Simulation summary

Q: What does PBEsol on HSE06 geometries give for Mg on Si's site next to P on C's site in 4H-SiC (space group P63mc) (4H polytype, charge 0, spin 1/2, on the quasi-cubic site of C and the quasi-cubic site of Si, about Cs symmetry, nucleus: Si with 4 C at 1.87 to 1.91 Å, 1.88 Å from the atom with the most spin) (remark: the isotropic part lacks core polarization)?
A: The isotropic ²⁹Si hyperfine coupling a is 14.7 MHz and the axial ²⁹Si hyperfine coupling b (A∥ = a + 2b) is -0.35 MHz.